Computed values

Q: What does HSE06 on r2SCAN geometries give for a Zn atom (bonded to 5 O; 3.47 Å from the defect) at an O vacancy holding two H (charge +2; as one H on metal and a hydroxyl; the missing O was bonded to 2 In and 1 Zn; nearest metals In at 2.1 Å, In at 2.1 Å, Zn at 2.6 Å, Zn at 3.6 Å and Zn at 3.6 Å) in low-density amorphous InGaZnO$_4$ (5.53 g/cm³) (remark: such values missed their lab check; a learned potential made the glass)?
A: The ⁶⁷Zn quadrupolar coupling constant C_Q is 14.8 MHz.

Task: estimate the r2SCAN+rVV10 result for the band of the bend of CH bonded to two C (the 5th highest in wavenumber of 6 such; one mode per cell) at the reacting site after the step O-H* + SiPh(OMe)3 → O-SiPh(OMe)2* + MeOH on amorphous SiO2 with 4.1 OH per nm² (1.5 nm² cell) (remark: not checked against measurements; one small patch, and a learned potential made the glass; the product may have lower forms).
Answer: absolute IR intensity A per cell (E-field perpendicular to the surface) 0.2 km/mol